DFT results

## transfer of SiI$_{2}$ from adsorbed cyclo[C(CH$_{2}$CH$_{3}$)(SiI$_{2}$)CHCHCHCH] to the (Co,Si)-terminated (110) face of CoSi$_{2}$ to leave an adsorbed EtCp ligand
rev-vdW-DF2 results
C-Si distance in the transition state (breaking bond): 2.58 Å
magnitude of the transition state's imaginary frequency (rigid slab): 99 cm-1
net Bader charge on the adsorbate in the transition state: -0.26 e
zero-point correction to the forward barrier: -0.05 eV